First-principles data

[PBEsol] Y8GeP3Te4 (R-3m, rhombohedral), I_Te (site 1 of 2), substitution level 1/8: mean density of states in a window of roughly ±0.4 eV centred on EF = 0.341 states/eV per atom
[N12] Y3Rh2AgIn3 (P31m), neutral In vacancy, 27-atom cell: mean density of states in a window of roughly ±0.4 eV centred on EF = 0.628 states/eV per atom
[rev-vdW-DF2] Ca4Cu3Zn (Pmm2, orthorhombic), neutral V_Zn, cell size N_atoms = 32: mean density of states in a window of roughly ±0.4 eV centred on EF = 0.621 states/eV per atom
[vdW-DF3-opt1] La9AlSn2 (P4/mmm, tetragonal), Sb_Sn, substitution level 1/4: mean density of states in a window of roughly ±0.4 eV centred on EF = 1.248 states/eV per atom
[SG4] A15 Mo3Al (Pm-3n): mean density of states in a window of roughly ±0.4 eV centred on EF = 0.447 states/eV per atom
[LDA] Ca2FeO3Br (P4/nmm, tetragonal) (remark: not the ground state): mean density of states in a window of roughly ±0.4 eV centred on EF = 0.341 states/eV per atom, largest atomic spin magnetic moment = 3.634 μB
[HSEsol] MgAu6In (P-6m2, hexagonal), neutral In_i, cell size N_atoms = 24: mean density of states in a window of roughly ±0.4 eV centred on EF = 0.209 states/eV per atom
[OFR2] Ti8C4N3O (R-3m, rhombohedral), B_C (site 1 of 2), substitution level 1/8: mean density of states in a window of roughly ±0.4 eV centred on EF = 0.334 states/eV per atom
[TASK] Ga3BN2P2 (P3m1, trigonal), neutral V_Ga (site 2 of 3), cell size N_atoms = 32: mean density of states in a window of roughly ±0.4 eV centred on EF = 0.126 states/eV per atom
[r2SCAN+D3(BJ)] Y4AsSe3 (Pm-3m, cubic), neutral As_i, cell size N_atoms = 32: mean density of states in a window of roughly ±0.4 eV centred on EF = 0.358 states/eV per atom
[HSE06] La4O (Pm-3m), F substituting for O, 25% F: mean density of states in a window of roughly ±0.4 eV centred on EF = 0.919 states/eV per atom
[LAK] A15 V3Sn (Pm-3n, cubic): mean density of states in a window of roughly ±0.4 eV centred on EF = 1.217 states/eV per atom
[PBEsol] Pd7Ni (Fm-3m, cubic), neutral V_Pd (next to 12 Pd), cell size N_atoms = 32: mean density of states in a window of roughly ±0.4 eV centred on EF = 1.584 states/eV per atom, DOS spin polarization near EF = -28.31 %, largest atomic spin magnetic moment = 0.945 μB
[HSEsol+SOC] NbWS3Te (Pmm2, orthorhombic), Ga_W (10-fold site), substitution level 1/4: mean density of states in a window of roughly ±0.4 eV centred on EF = 0.215 states/eV per atom
[HSE06] D019 Ti3In (P63/mmc, hexagonal), Pb_Ti, substitution level 1/18 (remark: doubtful: the average over energy may be far from the value at the Fermi level itself, and can even change the other way): mean density of states in a window of roughly ±0.4 eV centred on EF = 0.699 states/eV per atom
[r²SCAN] MoNi2 (P6/mmm, hexagonal), Pt_Ni, substitution level 1/24: mean density of states in a window of roughly ±0.4 eV centred on EF = 1.054 states/eV per atom